- LuY2LaO6 (Cm, monoclinic): GGA-PBE average volume per atom 14 Å3/atom
- In2Al8P5Sb5 (Cm), +4.5% uniaxial strain along [010]: GGA-PBE average volume per atom 27 Å3/atom
- AgCuAu2Na12O8 (Amm2, orthorhombic), -3% (001) biaxial strain: GGA-PBE average volume per atom 17 Å3/atom
- Ru2NbZrSi2 (Pm, monoclinic), -1% (010) biaxial strain: GGA-PBEsol average volume per atom 15 Å3/atom